Simulation summary

Crystal  Symmetry  System  Theory  Result
La4LuSc3O12  P-1  +1% uniaxial strain along [001]  DFT-r2SCAN  calculated smallest direct gap 4.370 eV
ordered W₀.₅Mo₀.₅S₁.₂₅Te₀.₇₅  Cm, no. 8  -0.75% isotropic strain within the (010) plane  PBE+D3(BJ)  longest center-to-vertex distance in the Mo coordination polyhedron 2.732 angstrom; ε⊥ (normal to the (010) plane) 0.190 %